Calculated properties

[r2SCAN meta-GGA] LiV4O5 in I4/m: site magnetic moment (max.) = 1.92 Bohr magnetons, μ_0M = 0.00 T, magnitude of the spin polarisation P at the Fermi energy = 0.0 %, energy gain of the FM state over the most stable alternative spin configuration = -310 meV per magnetic atom
[DFT (PBE)] Li2V5F12 in P2: site magnetic moment (max.) = 2.25 Bohr magnetons, μ_0M = 0.48 T, energy gain of the FM state over the most stable alternative spin configuration = -69 meV per magnetic atom
[r2SCAN+U] monoclinic CdFeF₄ in P2₁/c: site magnetic moment (max.) = 3.47 Bohr magnetons, μ_0M = 0.00 T, energy gain of the FM state over the most stable alternative spin configuration = -11 meV per magnetic atom
[r2SCAN+rVV10] orthorhombic RbFe₂Cl₂F₅ in Cmcm: site magnetic moment (max.) = 3.89 Bohr magnetons, μ_0M = 0.00 T, energy gain of the FM state over the most stable alternative spin configuration = -115.6 meV per magnetic atom